Computed values

compound & symmetry & system & method & remark & K$_{0}$ [GPa] \\
\hline
Sc$_{4}$P$_{3}$Bi & Pm-3m, #221 & - & PBEsol & - & 91 \\
In$_{4}$NAsP$_{2}$ & P3m1, #156 & - & PET-OMat-S (machine-learned potential) & - & 61 \\
Rh$_{5}$Mn & P4/mmm, #123 & - & SevenNet-0 (machine-learned potential) & doubtful: it relaxed to a cell whose proportions differ from the given one's by over 8% & 202 \\
KTlCl$_{2}$ & R-3m, #166 & - & PBEsol & - & 21 \\
Zr$_{4}$Cu$_{3}$ & I4/mmm, #139 & - & EAM (force field) & - & 110 \\
CuGaSiTe$_{4}$ & I-4, #82 & - & PBEsol & - & 36 \\
W$_{2}$NbAl$_{5}$ & I4/mmm, #139 & constrained to the Ti$_{2}$NbAl$_{5}$ lattice & r²SCAN & - & 152 \\
Hg$_{2}$GeSiP$_{4}$ & I-4, #82 & - & r²SCAN & - & 80 \\